Calculated properties

- Ta3Zr3N (space group Fd-3m, No. 227): r2SCAN Zr 4d electron count per atom (filled states) 2.9, occupied Zr 4d band centre relative to E_F -1.80 eV, Ta 5d electron count per atom (filled states) 4.1, occupied Ta 5d band centre relative to E_F -1.63 eV, N 2p electron count per atom (filled states) 4.1, occupied N 2p band centre relative to E_F -4.09 eV
- Zn2CuRu (space group Fm-3m, No. 225): r2SCAN Ru 4d electron count per atom (filled states) 8.1, occupied Ru 4d band centre relative to E_F -1.78 eV, Cu 3d electron count per atom (filled states) 9.8, occupied Cu 3d band centre relative to E_F -3.18 eV, Zn 3d electron count per atom (filled states) 10, occupied Zn 3d band centre relative to E_F -7.25 eV
- SnPd3Y4 (space group Pmm2, No. 25): r2SCAN Y 4d electron count per atom (filled states) 1.9, occupied Y 4d band centre relative to E_F -2.14 eV, Pd 4d electron count per atom (filled states) 9.3, occupied Pd 4d band centre relative to E_F -3.39 eV, Sn 5s electron count per atom (filled states) 1.3, occupied Sn 5s band centre relative to E_F -7.75 eV
- C7H11N3O3 (space group P-1, No. 2): r2SCAN+rVV10 N 2p electron count per atom (filled states) 3.2, occupied N 2p band centre relative to the VBM -6.00 eV
- ZnPd8Ni2 (space group C2/m, No. 12): r2SCAN Ni 3d electron count per atom (filled states) 8.6, occupied Ni 3d band centre relative to E_F -2.30 eV, Pd 4d electron count per atom (filled states) 9.4, occupied Pd 4d band centre relative to E_F -2.74 eV, Zn 3d electron count per atom (filled states) 10, occupied Zn 3d band centre relative to E_F -7.02 eV
- RhSbO4 (space group Imma): r2SCAN Rh 4d electron count per atom (filled states) 7.3, occupied Rh 4d band centre relative to the VBM -2.05 eV, Sb 5s electron count per atom (filled states) 0.9, occupied Sb 5s band centre relative to the VBM -8.71 eV, Sb 5p electron count per atom (filled states) 1.1, occupied Sb 5p band centre relative to the VBM -5.99 eV
- Np3YBa4O12 (space group C2/m, No. 12): r2SCAN+U Np 5f electron count per atom (filled states) 3.7, occupied Np 5f band centre relative to the VBM -1.34 eV, O 2p electron count per atom (filled states) 4.9, occupied O 2p band centre relative to the VBM -3.24 eV
- Li2CoGaF8 (space group Cmmm): r2SCAN+U F 2p electron count per atom (filled states) 5.7, occupied F 2p band centre relative to the VBM -1.94 eV
- Cd2Re2O7 (space group Fd-3m): r2SCAN Cd 4d electron count per atom (filled states) 9.9, occupied Cd 4d band centre relative to E_F -8.24 eV, Re 5d electron count per atom (filled states) 4.3, occupied Re 5d band centre relative to E_F -4.96 eV, O 2p electron count per atom (filled states) 5.0, occupied O 2p band centre relative to E_F -4.91 eV
- La8As3Se4 (space group C2/m, No. 12): r2SCAN+rVV10 La 5d electron count per atom (filled states) 2.0, La 4f electron count per atom (filled states) 0.2, occupied La 4f band centre relative to E_F -2.24 eV, As 4s electron count per atom (filled states) 1.5, occupied As 4s band centre relative to E_F -10.51 eV, As 4p electron count per atom (filled states) 3.7
- Sn2AuNi2Sb2 (space group R-3m, No. 166): r2SCAN Sn 5p electron count per atom (filled states) 2.6, occupied Sn 5p band centre relative to E_F -3.75 eV, Sb 5s electron count per atom (filled states) 1.7, occupied Sb 5s band centre relative to E_F -9.91 eV, Sb 5p electron count per atom (filled states) 3.3, occupied Sb 5p band centre relative to E_F -4.21 eV
- CdAgRbTe2 (space group I-4m2, No. 119): r2SCAN+rVV10 Rb 4p electron count per atom (filled states) 6.0, occupied Rb 4p band centre relative to the VBM -11.52 eV, Ag 4d electron count per atom (filled states) 9.9, occupied Ag 4d band centre relative to the VBM -3.92 eV, Cd 4d electron count per atom (filled states) 10, occupied Cd 4d band centre relative to the VBM -8.71 eV
- InNi2Er2 (space group Cmmm, No. 65): r2SCAN Er 5d electron count per atom (filled states) 2.2, occupied Er 5d band centre relative to E_F -2.37 eV, Ni 3d electron count per atom (filled states) 8.9, occupied Ni 3d band centre relative to E_F -1.96 eV, In 5s electron count per atom (filled states) 1.2, occupied In 5s band centre relative to E_F -5.79 eV
- In12PdLa4 (space group Im-3m, No. 229): r2SCAN In 5s electron count per atom (filled states) 1.1, occupied In 5s band centre relative to E_F -5.36 eV, In 5p electron count per atom (filled states) 1.9, occupied In 5p band centre relative to E_F -2.64 eV
- Ga2Au3La (space group C2/m, No. 12): r2SCAN La 5d electron count per atom (filled states) 2.1, occupied La 5d band centre relative to E_F -2.59 eV, La 4f electron count per atom (filled states) 0.2, occupied La 4f band centre relative to E_F -2.09 eV, Au 5d electron count per atom (filled states) 9.6, occupied Au 5d band centre relative to E_F -4.78 eV
- WMoSi4 (space group P4/mmm): r2SCAN W 5d electron count per atom (filled states) 5.5, occupied W 5d band centre relative to E_F -3.36 eV, Mo 4d electron count per atom (filled states) 5.7, occupied Mo 4d band centre relative to E_F -3.18 eV, Si 3p electron count per atom (filled states) 2.7, occupied Si 3p band centre relative to E_F -4.99 eV
- Pd5Ca4As5 (space group Cmcm, No. 63): r2SCAN Pd 4d electron count per atom (filled states) 9.4, occupied Pd 4d band centre relative to E_F -3.18 eV, As 4s electron count per atom (filled states) 1.7, occupied As 4s band centre relative to E_F -11.39 eV, As 4p electron count per atom (filled states) 4.1, occupied As 4p band centre relative to E_F -3.32 eV
- Ba2Pd4ZnSb3 (space group P-4m2): r2SCAN Sb 5s electron count per atom (filled states) 1.7, occupied Sb 5s band centre relative to E_F -9.63 eV, Sb 5p electron count per atom (filled states) 3.9, occupied Sb 5p band centre relative to E_F -2.98 eV
- GaInNi4La2 (space group P-3m1, No. 164): r2SCAN La 5d electron count per atom (filled states) 2.2, occupied La 5d band centre relative to E_F -2.44 eV, La 4f electron count per atom (filled states) 0.2, occupied La 4f band centre relative to E_F -1.71 eV, Ni 3d electron count per atom (filled states) 8.9, occupied Ni 3d band centre relative to E_F -1.82 eV
- Cs3Sb2N3O9F6 (space group C2/c, No. 15): r2SCAN Cs 5p electron count per atom (filled states) 6.0, occupied Cs 5p band centre relative to the VBM -5.94 eV, Sb 5s electron count per atom (filled states) 1.6, occupied Sb 5s band centre relative to the VBM -5.28 eV, Sb 5p electron count per atom (filled states) 1.2, occupied Sb 5p band centre relative to the VBM -3.79 eV
- C14H20CuN10O8 (space group P-1, No. 2): r2SCAN+rVV10 N 2p electron count per atom (filled states) 2.9, occupied N 2p band centre relative to the VBM -5.55 eV, H 1s electron count per atom (filled states) 0.6, occupied H 1s band centre relative to the VBM -6.41 eV
- CuPt3Sr2Ge4 (space group P-4m2, No. 115): r2SCAN Pt 5d electron count per atom (filled states) 9.0, occupied Pt 5d band centre relative to E_F -3.80 eV, Cu 3d electron count per atom (filled states) 9.7, occupied Cu 3d band centre relative to E_F -3.20 eV, Ge 4s electron count per atom (filled states) 1.6, occupied Ge 4s band centre relative to E_F -8.90 eV
- Np3AcCs2O12 (space group C2/m, No. 12): r2SCAN+U Cs 5p electron count per atom (filled states) 5.9, occupied Cs 5p band centre relative to the VBM -6.38 eV, Ac 6d electron count per atom (filled states) 0.9, occupied Ac 6d band centre relative to the VBM -2.79 eV, Ac 5f electron count per atom (filled states) 0.4, occupied Ac 5f band centre relative to the VBM -2.03 eV
- PbInIO6 (space group P312): r2SCAN Pb 6s electron count per atom (filled states) 1.9, occupied Pb 6s band centre relative to the VBM -5.34 eV, Pb 6p electron count per atom (filled states) 0.8, occupied Pb 6p band centre relative to the VBM -3.62 eV, In 5s electron count per atom (filled states) 0.5, occupied In 5s band centre relative to the VBM -5.63 eV
- Pt2MnTi (space group P4/mmm, No. 123): r2SCAN Ti 3d electron count per atom (filled states) 2.8, occupied Ti 3d band centre relative to E_F -2.56 eV, Mn 3d electron count per atom (filled states) 5.6, occupied Mn 3d band centre relative to E_F -2.88 eV, Pt 5d electron count per atom (filled states) 9.0, occupied Pt 5d band centre relative to E_F -4.15 eV
- CoSc3La (space group Pm-3m, No. 221): r2SCAN La 5d electron count per atom (filled states) 2.7, occupied La 5d band centre relative to E_F -1.18 eV, La 4f electron count per atom (filled states) 0.1, occupied La 4f band centre relative to E_F -0.72 eV, Sc 3d electron count per atom (filled states) 1.7, occupied Sc 3d band centre relative to E_F -1.42 eV
- C22H24N4O10 (space group P-1, No. 2): r2SCAN+rVV10 N 2p electron count per atom (filled states) 3.0, occupied N 2p band centre relative to the VBM -4.19 eV
- TlZnCe (space group P6_3/mmc, No. 194): r2SCAN Ce 5d electron count per atom (filled states) 2.3, occupied Ce 5d band centre relative to E_F -1.93 eV, Ce 4f electron count per atom (filled states) 1.2, occupied Ce 4f band centre relative to E_F -0.44 eV, Zn 3d electron count per atom (filled states) 9.9, occupied Zn 3d band centre relative to E_F -7.35 eV
- RuV3S6 (space group P-1): r2SCAN Ru 4d electron count per atom (filled states) 6.9, occupied Ru 4d band centre relative to E_F -2.81 eV, V 3d electron count per atom (filled states) 3.8, occupied V 3d band centre relative to E_F -2.40 eV, S 3p electron count per atom (filled states) 4.5, occupied S 3p band centre relative to E_F -3.98 eV
- Zr5Ge2Te2 (space group Cmce, No. 64): r2SCAN Te 5s electron count per atom (filled states) 1.6, occupied Te 5s band centre relative to E_F -12.83 eV, Te 5p electron count per atom (filled states) 4.3, occupied Te 5p band centre relative to E_F -4.62 eV
- Y8As3TeSe4 (space group R-3m, No. 166): r2SCAN+rVV10 Y 4d electron count per atom (filled states) 2.1, As 4s electron count per atom (filled states) 1.5, occupied As 4s band centre relative to E_F -11.51 eV, As 4p electron count per atom (filled states) 3.9, occupied As 4p band centre relative to E_F -3.38 eV, Te 5s electron count per atom (filled states) 1.6
- C10H8BrNO3 (space group P2_1, No. 4): r2SCAN+rVV10 C 2p electron count per atom (filled states) 2.7, occupied C 2p band centre relative to the VBM -5.39 eV, H 1s electron count per atom (filled states) 0.7, occupied H 1s band centre relative to the VBM -5.96 eV, O 2p electron count per atom (filled states) 4.4, occupied O 2p band centre relative to the VBM -3.57 eV